Calculated properties

At the r2SCAN+rVV10 level, an F atom (bonded to Mg of the surface) of reacted CF2 (split into CO (with O from the slab, on Mg) and 2 × F (on Mg)) on bare MgO(100) (coverage 0.71 per nm²) (remark: other products may be lower) shows a bond length F-Mg (to the surface) of 1.87 Å and a height above the adsorbate-free surface's top heavy atom of 2.0 Å.